With r²SCAN, we obtain for Li3CeBi2 (P-3m1) a modulus of rigidity of 28.8 GPa, a Young's modulus E of 69.4 GPa, a Poisson ratio (ν) of 0.20, a density of 6.62 g/cm³, a bulk modulus (K) of 38.9 GPa and a universal anisotropic index of 1.1.
Calculations on Ni6Zn2CN (P4/mmm) with r²SCAN yield a second-order elastic constant C11 of 382 GPa, a second-order elastic constant C12 of 132 GPa, a second-order elastic constant C13 of 132 GPa, a second-order elastic constant C33 of 381 GPa, a second-order elastic constant C44 of 45.2 GPa and a second-order elastic constant C66 of 44.7 GPa.
With r²SCAN+rVV10 shifted to the HSE06 gap, we obtain for PbH3SBr3 (Cm) a refractive index nearly perpendicular to (100) at a wavelength of 589 nm of 2.14, a RI at 589 nm (along b) of 2.19 and a refractive index at 3° from [001] at a wavelength of 589 nm of 2.23.
With r²SCAN, we obtain for Ti3TlN (Pm-3m) an Im ε_inter at ħω = 3 eV of 16 and an Im ε_inter at ħω = 5 eV of 10.
With r²SCAN+rVV10, we obtain for vacancy-ordered double perovskite Cs2PtCl6 a 5p-projected electron count per Cs site in the occupied bands of 6.0, a mean energy of the filled cesium 5p states measured from the valence band edge of -5.74 eV, a 5d-projected electron count per Pt site in the occupied bands of 8.0, a mean energy of the filled platinum 5d states measured from the valence band edge of -3.12 eV, a 3p-projected electron count per Cl site in the occupied bands of 5.4 and a mean energy of the filled chlorine 3p states measured from the valence band edge of -1.52 eV.
With HSE06, we obtain for ordered MoSe1.5S0.5 (P3m1) a theoretical minimum vertical gap between the valence and conduction bands of 1.50 eV and a theoretical Eg^SOC of 1.20 eV.
Calculations on SrTcMnP2 (I-4m2) with r²SCAN yield an unscreened Drude plasma frequency ħω_p of 3.35 eV, a smallest eigenvalue of the unscreened plasma frequency tensor of 1.94 eV, an energy of the lowest plasmon mode of 17.16 eV, a solar energy absorption of an opaque layer of 53 %, a VLT (10 nm film) of 31 % and a width of the energy range where the principal components of Re ε differ in sign of 0.00 eV.
With r²SCAN, we obtain for HfTiNb4 (P-1) a lightness in the CIE L*a*b* color space of 80, a redness (a*) of 4, a colour coordinate b* of 4 and a chroma in the CIE L*a*b* colour space of 5.